First-principles data

With HLE16, we obtain for neutral F_i in F3Ge3O4P (P1) (33-atom cell) a net spin moment of the cell of 1 μB and a largest spin moment on one atom of 0.472 μB. Calculations on Co_Ni (12-fold site) in Cu6LaNi6 (C2/m) (1 in 12) with DFT (r2SCAN) (remark: doubtful) yield a net spin moment of the cell of 2.734 μB. With SOGGA11, we obtain for Cu_Co in AlCo4Sc (F-43m) (1 in 16) (remark: doubtful) a net spin moment of the cell of 9.785 μB. With DFT-PBEsol, we obtain for Hf_W in scheelite O4SrW (I41/a) (25% Hf) a net spin moment of the cell of 2 μB. With DFT-PBEsol, we obtain for Mo substituting for Ta in Ba2LuTaO6 (Fm-3m) (1 in 4) a net spin moment of the cell of 1 μB and a largest spin moment on one atom of 0.520 μB. Calculations on Cr_Al in wurtzite AlN (P63mc) (1 in 36) with r2SCAN+rVV10 yield a net spin moment of the cell of 3 μB and a largest spin moment on one atom of 2.463 μB. Calculations on neutral V_Se (site 2 of 7) in HfSSe7Sn3 (P3m1) (36-atom cell) with rev-vdW-DF2 (remark: doubtful) yield a net spin moment of the cell of 0.160 μB and a largest spin moment on one atom of 0.025 μB. Calculations on Sb substituting for Sn (next to 6 Se) in HfSnS2Se2 (P3m1) (1 in 8) with r2SCAN+rVV10 (remark: doubtful: the moment doesn't fit the electron count, so bands are partly filled on this k-mesh) yield a net spin moment of the cell of 0.596 μB and a largest spin moment on one atom of 0.087 μB. With vdW-DF2, we obtain for neutral V_As (site 2 of 3) in Al8As3P2Sb3 (Cm) (32-atom cell) (remark: doubtful) a net spin moment of the cell of 0.111 μB and a largest spin moment on one atom of 0.014 μB. Calculations on Mo substituting for Ta (site 1 of 2) in Ta2NbVO10 (Amm2) (1 in 4) with DFT-PBEsol (remark: doubtful: the moment doesn't fit the electron count, so bands are partly filled on this k-mesh) yield a net spin moment of the cell of 0.611 μB and a largest spin moment on one atom of 0.127 μB. Calculations on a neutral Ta vacancy in Ta2O5 (Cmmm) (28-atom cell) with DFT (r2SCAN) yield a net spin moment of the cell of 3 μB and a largest spin moment on one atom of 0.887 μB. Calculations on neutral As_i in ordered In0.75Ga0.25As (Pm) (32-atom cell) with DFT-PBEsol yield a net spin moment of the cell of 0.926 μB and a largest spin moment on one atom of 0.211 μB. Calculations on Cd_Si in MgO3Si ilmenite (1 in 8) with r2SCAN+D3(BJ)-ATM yield a net spin moment of the cell of 2 μB and a largest spin moment on one atom of 0.270 μB. Calculations on Se_Cl (site 2 of 3) in Cl3MoS (P-1) (1 in 24) with mTASK yield a net spin moment of the cell of 6.995 μB and a largest spin moment on one atom of 1.001 μB. With r2SCANh, we obtain for Ni substituting for Zn in ZnTe (P6422) (1 in 12) a net spin moment of the cell of 2 μB and a largest spin moment on one atom of 1.259 μB. With DFT (LDA), we obtain for neutral V_H in CsFH2Na2 (Immm) (30-atom cell) a net spin moment of the cell of 0.911 μB and a largest spin moment on one atom of 0.238 μB. Calculations on neutral V_Cl in Cl2I2Zr (P2/c) (30-atom cell) with N12 yield a net spin moment of the cell of 1 μB and a largest spin moment on one atom of 0.426 μB. With DFT-PBEsol, we obtain for As_S (next to 2 Be) in BeHgS3Zn (Imm2) (1 in 15) a net spin moment of the cell of 0.992 μB and a largest spin moment on one atom of 0.178 μB. With DFT (LDA), we obtain for Cl_O (site 3 of 3) in O5Y2Zr (C2/c) (1 in 20) a net spin moment of the cell of 1 μB and a largest spin moment on one atom of 0.262 μB. Calculations on neutral V_Zr in ordered Hf0.5Zr0.5O2 (I41/amd) (24-atom cell) with LAK yield a net spin moment of the cell of 4 μB and a largest spin moment on one atom of 0.447 μB. With r2SCAN+rVV10, we obtain for Pb_P (4-fold site) in P3Sr2Zn2 (P-1) (1 in 12) (remark: doubtful) a net spin moment of the cell of 0.222 μB and a largest spin moment on one atom of 0.035 μB. Calculations on neutral Cu_Se in Cs4CuKO2Se (P4/mmm) (36-atom cell) with DFT-PBEsol (remark: doubtful) yield a net spin moment of the cell of 0.500 μB and a largest spin moment on one atom of 0.050 μB. Calculations on Sb_Se in H2O5SeV (P-1) (1 in 4) with r2SCAN+D3(BJ) yield a net spin moment of the cell of 3 μB and a largest spin moment on one atom of 1.026 μB. With DFT (r2SCAN), we obtain for Te substituting for I (site 2 of 5) in Y6NiI10 (P-1) (10% Te) a net spin moment of the cell of 1 μB and a largest spin moment on one atom of 0.105 μB.